[Pt(C2O4)(OH)2(H2O)2] species in an aqueous medium, octahedral, singlet, ligand bound by 2 carboxyl O; ligand, in any protonation state: oxalate by B3LYP-D4/C-PCM with no outer waters -> shortest bond length from Pt to the ligand's carboxyl O 1.982 Å, longest bond length from Pt to the ligand's carboxyl O 2.048 Å, shortest bond length from Pt to hydroxide 1.954 Å, longest bond length from Pt to hydroxide 1.979 Å, shortest bond length from Pt to water 2.063 Å, longest bond length from Pt to water 2.107 Å